According to DFT (r2SCAN), Sr$_{2}$Cu$_{2}$IrO$_{5}$ (I4/mmm) has a volume of 13 Å³/atom.
At the r2SCAN+rVV10 level, PtC (P$\bar{1}$) shows a volume of 12 Å³/atom.
At the r2SCAN+rVV10 level, ThSe2 (Pnma) shows a calculated VBM–CBM gap of 0.9 eV.
At the DFT (r2SCAN) level, ScHfMn$_{3}$Co (Cm) shows a mass density of 8.21 g/cc, a decomposition energy ΔE$_{d}$ (compound minus competing phases) of 47 meV/atom, a cohesive energy E$_{c}$ of 4.31 eV/atom and a total density of states (TDOS) at E$_{F}$ of 0.80 per eV per atom.
According to DFT (r2SCAN), Mg$_{2}$Zn$_{2}$SiN$_{4}$ (P$\bar{1}$) has a net magnetization of 0.0 μB per atom.
According to DFT (r2SCAN), MnAlSi$_{2}$ (Cmcm) has a mass density of 3.66 g/cc, a decomposition energy ΔE$_{d}$ (compound minus competing phases) of 233 meV/atom, a cohesive energy E$_{c}$ of 4.04 eV/atom and a total density of states (TDOS) at E$_{F}$ of 0.36 per eV per atom.
According to DFT (r2SCAN), CaLa$_{2}$IrO$_{6}$ (Pc) has a volume of 14 Å³/atom.
At the hybrid DFT (HSE06) level, Sr$_{3}$VSb$_{3}$ (Cmce) (remark: the magnetic order is undecided) shows a site magnetic moment (max.) of 2.20 μ_B, a μ$_{0M}$ of 0.05 T and an energy change from FM to the most stable non-FM ordering of -42 meV per magnetic atom.
According to r2SCAN+U, NaMoO$_{2}$ (R$\bar{3}$m) has a mass density of 5.35 g/cc.
According to HSE06+D3, MnTiTe2 (P21/c) has a mass density of 6.07 g/cc.
According to DFT (r2SCAN), hexagonal Mn$_{5}$Si$_{3}$ (P6$_{3}$/mcm) has a formation energy of -0.4 eV/atom. Experimentally, Mn5Si3 (P63/mcm) has a formation enthalpy of -48 kcal/mol, or -0.26 eV/atom (D88, 298 K).
At the r2SCAN+rVV10 level, ZnMn$_{2}$SiS$_{5}$ (Cmm2) shows a site magnetic moment (max.) of 4.10 μ_B, a μ$_{0M}$ of 0.00 T and an energy change from FM to the most stable non-FM ordering of -126 meV per magnetic atom.